{"formula": "gas-phase reaction Ru(CO)4(CNMe) → Ru(CO)4 + CNMe", "case": "CNMe: methyl isocyanide", "xc": "ωB97M-V//PBE0-D3(BJ)", "remark": "this method missed its lab check", "bond dissociation enthalpy (BDE) at 298 K [kJ mol⁻¹]": 151.8, "Δ_rG (298 K, 1 bar) [kJ mol⁻¹]": 107, "Δ_rG (500 K, 1 bar) [kJ mol⁻¹]": 74, "Δ_rG (700 K, 1 bar) [kJ mol⁻¹]": 41}
{"formula": "gas-phase reaction AgH → Ag + H", "xc": "ωB97M(2)//PBE0-D3(BJ)", "remark": "not checked against measurements", "bond dissociation enthalpy (BDE) at 298 K [kJ mol⁻¹]": 224.3}
{"formula": "gas-phase reaction Mg(dmp)2 → Mg(dmp) + dmp", "case": "dmp: 3-dimethylaminopropyl", "xc": "r2SCAN-D4//PBE0-D3(BJ)", "remark": "not checked against measurements", "bond dissociation enthalpy (BDE) at 298 K [kJ mol⁻¹]": 292.5}
{"formula": "the gas-phase reaction SbMe2(OMe) → SbMe2 + OMe", "xc": "CCSD(T)//PBE0-D3(BJ)", "remark": "not checked against measurements", "bond dissociation enthalpy (BDE) at 298 K [kJ mol⁻¹]": 293.4}
{"formula": "gas-phase reaction GeCl3(iPr-amd) → GeCl3 + iPr-amd", "case": "iPr-amd: N,N'-diisopropylacetamidinato", "xc": "PBE0-D3(BJ)", "remark": "not checked against measurements", "bond dissociation enthalpy (BDE) at 298 K [kJ mol⁻¹]": 310.2, "entropy change of the reaction at 298 K and 1 bar [J/(mol K)]": 215}
{"formula": "gas-phase reaction SnMe3Br → SnMe2Br + Me", "xc": "PBE0-D3(BJ)", "bond dissociation enthalpy (BDE) at 298 K [kJ mol⁻¹]": 278.8, "entropy change of the reaction at 298 K and 1 bar [J/(mol K)]": 165}
{"formula": "gas-phase reaction Si(hmds)(OMe)3 → Si(OMe)3 + hmds", "case": "hmds: bis(trimethylsilyl)amido", "xc": "ωB97M-V//PBE0-D3(BJ)", "remark": "not checked against measurements", "bond dissociation enthalpy (BDE) at 298 K [kJ mol⁻¹]": 518.4, "Δ_rG (298 K, 1 bar) [kJ mol⁻¹]": 448, "Δ_rG (500 K, 1 bar) [kJ mol⁻¹]": 400, "Δ_rG (700 K, 1 bar) [kJ mol⁻¹]": 352}
{"formula": "gas-phase reaction Ta(allyl)Cl4 → TaCl4 + allyl", "xc": "CCSD(T)//PBE0-D3(BJ)", "remark": "not checked against measurements; the program warned about an electronic state", "bond dissociation enthalpy (BDE) at 298 K [kJ mol⁻¹]": 187.7}
{"formula": "gas-phase reaction Zr(SiMe3)4 → Zr(SiMe3)3 + SiMe3", "xc": "ωB97M-V//PBE0-D3(BJ)", "remark": "not checked against measurements", "bond dissociation enthalpy (BDE) at 298 K [kJ mol⁻¹]": 235.1, "Δ_rG (298 K, 1 bar) [kJ mol⁻¹]": 181, "Δ_rG (500 K, 1 bar) [kJ mol⁻¹]": 139, "Δ_rG (700 K, 1 bar) [kJ mol⁻¹]": 98}
{"formula": "the gas-phase reaction Ga(NH2)(NMe2)2 → Ga(NH2)(NMe2) + NMe2", "xc": "ωB97M-V//PBE0-D3(BJ)", "remark": "not checked against measurements", "bond dissociation enthalpy (BDE) at 298 K [kJ mol⁻¹]": 309.7, "Δ_rG (298 K, 1 bar) [kJ mol⁻¹]": 251, "Δ_rG (500 K, 1 bar) [kJ mol⁻¹]": 211, "Δ_rG (700 K, 1 bar) [kJ mol⁻¹]": 171}
{"formula": "gas-phase reaction PH2Et → PH2 + Et", "xc": "r2SCAN-D4//PBE0-D3(BJ)", "bond dissociation enthalpy (BDE) at 298 K [kJ mol⁻¹]": 264.0}
{"formula": "gas-phase reaction BiH2(SH) → BiH2 + SH", "xc": "ωB97M-V//PBE0-D3(BJ)", "remark": "not checked against measurements", "bond dissociation enthalpy (BDE) at 298 K [kJ mol⁻¹]": 223.1, "Δ_rG (298 K, 1 bar) [kJ mol⁻¹]": 183, "Δ_rG (500 K, 1 bar) [kJ mol⁻¹]": 155, "Δ_rG (700 K, 1 bar) [kJ mol⁻¹]": 128}